formula & system & theory & quadrupole coupling eQVzz/h of ⁶⁷Zn [MHz] & net spin on the atom (in its Voronoi cell) [electrons] \\
\hline
wurtzite zinc oxide & fluorine–vacancy defect pair (F_{O}–V_{Zn}), charge +1, spin 1, about Cs symmetry, nucleus: Zn with 4 O at 1.94 to 2.01 Å, 2.01 Å from the atom with the most spin, mean of 2 alike, the lower in isotropic coupling's size of 2 such & r2SCAN on HSE06 geometries & 11.5 & 0.016 \\